Computed values

We ran DFT-r2SCAN on Heusler Ni2MnGe and found that its lightness in the CIE L*a*b* color space is 73, its a* coordinate in CIELAB color space is -5, its colour coordinate b* is 9 and its metric chroma C*_ab is 10.
When Zr3Ag2 (I4/mmm) is calculated with DFT-r2SCAN, the lightness in the CIE L*a*b* color space is 80, the a* coordinate in CIELAB color space is -2, the colour coordinate b* is 3 and the metric chroma C*_ab is 4.
We ran r²SCAN+rVV10 on AuSn3Te2 (I4/mmm) and found that its lightness in the CIE L*a*b* color space is 87, its a* coordinate in CIELAB color space is -2, its colour coordinate b* is -2 and its metric chroma C*_ab is 3.
We ran DFT-r2SCAN on Yb2Pd2Cd (P4/mbm) and found that its lightness in the CIE L*a*b* color space is 84, its a* coordinate in CIELAB color space is -5, its colour coordinate b* is 12 and its metric chroma C*_ab is 13.
We ran DFT-r2SCAN on Y2Ru5InB2 (P4/mbm) and found that its lightness in the CIE L*a*b* color space is 70, its a* coordinate in CIELAB color space is 10, its colour coordinate b* is -2 and its metric chroma C*_ab is 10.
We ran DFT-r2SCAN on LaMg4Cu (Pmma) and found that its lightness in the CIE L*a*b* color space is 86, its a* coordinate in CIELAB color space is -1, its colour coordinate b* is 2 and its metric chroma C*_ab is 3.
We ran DFT-r2SCAN on Pd3Pt5 (P4/mmm) and found that its lightness in the CIE L*a*b* color space is 90, its a* coordinate in CIELAB color space is 0.00, its colour coordinate b* is 4 and its metric chroma C*_ab is 4.
When SrSi6 (Cmcm) is calculated with DFT-r2SCAN, the lightness in the CIE L*a*b* color space is 73, the a* coordinate in CIELAB color space is 1, the colour coordinate b* is -8 and the metric chroma C*_ab is 8.
We ran DFT-r2SCAN on MgAg2Zn (P4/mmm) and found that its lightness in the CIE L*a*b* color space is 89, its a* coordinate in CIELAB color space is -4, its colour coordinate b* is 4 and its metric chroma C*_ab is 6.
We ran DFT-r2SCAN on YCuGa5 (P4/mmm) and found that its lightness in the CIE L*a*b* color space is 86, its a* coordinate in CIELAB color space is -2, its colour coordinate b* is -1 and its metric chroma C*_ab is 2.
We ran DFT-r2SCAN on La2NiGa6 (Fm-3m) and found that its lightness in the CIE L*a*b* color space is 81, its a* coordinate in CIELAB color space is -2, its colour coordinate b* is -2 and its metric chroma C*_ab is 3.
We ran DFT-r2SCAN on SrAgAlSn2 (I-4m2) and found that its lightness in the CIE L*a*b* color space is 81, its a* coordinate in CIELAB color space is -3, its colour coordinate b* is 2 and its metric chroma C*_ab is 4.
We ran DFT-r2SCAN on Sc4ZnIn3 (P4/mmm) and found that its lightness in the CIE L*a*b* color space is 77, its a* coordinate in CIELAB color space is 2, its colour coordinate b* is -1 and its metric chroma C*_ab is 2.
When UAl3C3 (P63/mmc) is calculated with DFT-r2SCAN, the lightness in the CIE L*a*b* color space is 66, the a* coordinate in CIELAB color space is -2, the colour coordinate b* is 5 and the metric chroma C*_ab is 5.
We ran DFT-r2SCAN on IrPt4Zn5 (P4/mmm) and found that its lightness in the CIE L*a*b* color space is 80, its a* coordinate in CIELAB color space is 1, its colour coordinate b* is 6 and its metric chroma C*_ab is 6.
We ran DFT-r2SCAN on Li2LaTa2O7 (I4/mmm) and found that its lightness in the CIE L*a*b* color space is 33, its a* coordinate in CIELAB color space is 8, its colour coordinate b* is 3 and its metric chroma C*_ab is 8.
When CaLa5S6 (C2/m) is calculated with r²SCAN+rVV10, the lightness in the CIE L*a*b* color space is 54, the a* coordinate in CIELAB color space is 30, the colour coordinate b* is 11 and the metric chroma C*_ab is 32.
When YZrGe4 (Amm2) is calculated with DFT-r2SCAN, the lightness in the CIE L*a*b* color space is 77, the a* coordinate in CIELAB color space is 2, the colour coordinate b* is 1 and the metric chroma C*_ab is 2.
When BaZn2InSn (P4/nmm) is calculated with DFT-r2SCAN, the lightness in the CIE L*a*b* color space is 78, the a* coordinate in CIELAB color space is -1, the colour coordinate b* is -4 and the metric chroma C*_ab is 4.
We ran DFT-r2SCAN on ordered YSe0.2S0.8 (C2/m) and found that its lightness in the CIE L*a*b* color space is 87, its a* coordinate in CIELAB color space is -3, its colour coordinate b* is 32 and its metric chroma C*_ab is 32.
When La6AsP2Te3 (C2/m) is calculated with r²SCAN+rVV10, the lightness in the CIE L*a*b* color space is 58, the a* coordinate in CIELAB color space is -7, the colour coordinate b* is -3 and the metric chroma C*_ab is 8.
We ran DFT-r2SCAN on CaGa2Ge2 (P-3m1) and found that its lightness in the CIE L*a*b* color space is 76, its a* coordinate in CIELAB color space is 3, its colour coordinate b* is -6 and its metric chroma C*_ab is 7.
When VCr (Imma) is calculated with DFT-r2SCAN, the lightness in the CIE L*a*b* color space is 79, the a* coordinate in CIELAB color space is -1, the colour coordinate b* is -4 and the metric chroma C*_ab is 4.
When RuZn7 (Fm-3m) is calculated with DFT-r2SCAN, the lightness in the CIE L*a*b* color space is 82, the a* coordinate in CIELAB color space is -4, the colour coordinate b* is 2 and the metric chroma C*_ab is 5.
When BaNiRh2 (R-3m) is calculated with DFT-r2SCAN, the lightness in the CIE L*a*b* color space is 82, the a* coordinate in CIELAB color space is 0.00, the colour coordinate b* is 4 and the metric chroma C*_ab is 4.
When NbV2Al (P4/mmm) is calculated with DFT-r2SCAN, the lightness in the CIE L*a*b* color space is 79, the a* coordinate in CIELAB color space is 0.00, the colour coordinate b* is 2 and the metric chroma C*_ab is 2.
We ran DFT-r2SCAN on CaPtAl4Ge2 (R-3m) and found that its lightness in the CIE L*a*b* color space is 70, its a* coordinate in CIELAB color space is -1, its colour coordinate b* is -5 and its metric chroma C*_ab is 5.
We ran DFT-r2SCAN on Ti2TaRh (P4/mmm) and found that its lightness in the CIE L*a*b* color space is 79, its a* coordinate in CIELAB color space is 1, its colour coordinate b* is 7 and its metric chroma C*_ab is 7.
We ran DFT-r2SCAN on BaPt2Zn5 (Immm) and found that its lightness in the CIE L*a*b* color space is 86, its a* coordinate in CIELAB color space is -4, its colour coordinate b* is 12 and its metric chroma C*_ab is 12.
We ran DFT-r2SCAN on Mg4RuIrSi2 (P-6m2) and found that its lightness in the CIE L*a*b* color space is 76, its a* coordinate in CIELAB color space is -2, its colour coordinate b* is -2 and its metric chroma C*_ab is 3.
We ran r²SCAN+rVV10 on BaBi5 (Immm) and found that its lightness in the CIE L*a*b* color space is 86, its a* coordinate in CIELAB color space is -1, its colour coordinate b* is 3 and its metric chroma C*_ab is 3.
We ran DFT-r2SCAN on Ca2Pd7Al12 (P-6) and found that its lightness in the CIE L*a*b* color space is 79, its a* coordinate in CIELAB color space is 2, its colour coordinate b* is 6 and its metric chroma C*_ab is 6.